According to rev-vdW-DF2, CH2CH2OH on F-precovered Ir(111) (11.6 F/nm²) (simulation cell of 1.03 nm² in the surface plane) has a shortest bond from adsorbate C to surface Ir of 2.12 Å, a shortest bond from adsorbate O to surface Ir of 2.12 Å, a longest C-H bond length within the adsorbate of 1.13 Å, a C-C bond length within the adsorbate of 1.49 Å, a C-O bond length within the adsorbate of 1.46 Å and a O-H bond length within the adsorbate of 1.00 Å.